m-ZrO2 (100) slab in vacuum (P21/c, 2 cation layers), clean slab by PBEsol on r2SCAN+rVV10 geometries (remark: not checked against measurements) → surface energy (mean of both faces) 1.47 J/m², energy relative to the bulk monoclinic (P21/c) phase 1271.3 meV per cation, magnitude of the difference between its faces' vacuum levels 0.00 eV
freestanding Hf0.5Zr0.5O2 membrane with (001) faces and 6 cation layers, derived from the polar oIII polymorph (Pca2_1), polar c axis, layer-by-layer Hf/Zr ordering, NH2⁻ and H⁺ adsorbed on the positive and negative faces respectively, each at 1 per 26 Å² by PBEsol on r2SCAN+rVV10 geometries (remark: not checked against measurements) → surface energy (mean of both faces, relative to the crystal and free NH3 at 0 K) 1.36 J/m², energy relative to the bulk monoclinic (P21/c) phase and free NH3 at 0 K 430.8 meV per cation, energy of the crystal that it was cut from relative to the bulk monoclinic (P21/c) phase 55.8 meV per cation
a free-standing (100) film of 6 cation layers cut from antipolar orthorhombic (Pbca) HfO2, indexed on a 10.0 × 5.2 × 5.0 Å cell, with 2 HCl taken up on each face per 26 Å² cell by PBEsol on r2SCAN+rVV10 geometries (remark: not checked against measurements) → surface energy (mean of both faces, relative to the crystal and free HCl at 0 K) -0.22 J/m², energy relative to the bulk monoclinic (P21/c) phase and free HCl at 0 K -18.8 meV per cation, energy of the crystal that it was cut from relative to the bulk monoclinic (P21/c) phase 42.3 meV per cation, energy change from the bare film (per HCl taken up, negative if favorable) -1.782 eV